Simulation summary

| Compound | Symmetry | System | Method | Result |
|---|---|---|---|---|
| Sr3BiN | Pm-3m | nitrogen on the bismuth site (N_Bi), under the most favorable growth conditions for the defect | r2SCAN+rVV10 with HSE06 band edges | defect formation energy of the 0 charge state for EF at the valence band edge 2.31 eV; defect formation energy of the -1 charge state for EF at the valence band edge 3.34 eV; defect formation energy of the -2 charge state for EF at the valence band edge 5.07 eV |
| Lu1.792La0.208O3 | Ia-3 | disordered solid solution | DFT (r2SCAN) | mixing energy per atom (ΔE_mix) 18.4 meV atom⁻¹; interaction parameter Ω 0.492 eV per shared site; crystallographic density Dx 9.06 g/cc; excess volume relative to Vegard's law -0.1 % |